r2SCAN+D3(BJ) predicts that C2N2Te3 (space group Pnma) has a volume of 26 Å^3/atom.